DFT results

With r2SCAN+rVV10, we obtain for the reaction O-H* + Hf(NMe2)4 → O-Hf(NMe2)3* + HNMe2 (Hf(NMe2)4 = tetrakis(dimethylamido)hafnium) at a full inhibitor layer of p-toluidine (bound by toluidine + OH* → C7H8N* + H2O; 4.2 per nm²) on amorphous HfO2 with 6.7 OH per nm² (1.19 nm² cell) (remark: not checked against measurements; from a constrained structure, not a true saddle; one patch of a glass that a learned potential made) a transition-state energy relative to the separated reactants of 5.15 eV, a transition-state energy relative to the adsorbed state of 5.82 eV and a TS energy on the inhibited surface relative to that on the uninhibited surface, each at its best site of 7.21 eV. With r2SCAN+rVV10, we obtain for the reaction MoCl5 → MoCl4* + Cl* at a full inhibitor layer of iodoethane (bound by EtI → C2H5* + I*; 1.7 per nm²) on pristine TiN(100) (supercell area of 1.78 nm²) (remark: its electronic state is in doubt; the inhibitors move aside, over an unknown barrier) a Mo–Cl distance between the reacting atoms in the transition state of 3.38 Å and a Cl–Ti distance between the reacting atoms in the transition state of 2.73 Å. Calculations on the reaction [C6H17N2Si]* + Ru(cymene)(chd) → [C6H17N2Si]Ru(cymene)* + chd (Ru(cymene)(chd) = (1,3-cyclohexadiene)(p-cymene)ruthenium) at a full inhibitor layer of bis(dimethylamino)dimethylsilane (bound by SiMe2(NMe2)2 → SiC6H17N2* + ½ H2; 1.9 per nm²) on pristine Ru(0001) (1.57 nm² surface unit cell, gas-phase pressure of 10 Pa) with transition-state theory on rev-vdW-DF2//r2SCAN+rVV10 (remark: not checked against measurements; no saddle was found; the products lie above the transition state; with estimated vibrations) yield a log10 of the net turnover frequency in s⁻¹ at 150 °C, neglecting competing reactions of -29.7, a log10 of the net turnover frequency in s⁻¹ at 250 °C, neglecting competing reactions of -23.7 and a log10 of the net turnover frequency in s⁻¹ at 350 °C, neglecting competing reactions of -19.6. Calculations on the reaction C8H17S* → C8H16 + SH* at a full inhibitor layer of 1-octanethiol (bound by OctSH → C8H17S* + ½ H2; 6.1 per nm²) on bare W(110) (1.48 nm² cell) with RPBE//r2SCAN+rVV10 (remark: r2SCAN+rVV10 missed its lab check on layers' densities and losses; a higher saddle may lie on the way; the saddle may be that of another motion) yield an energy barrier of 2.25 eV.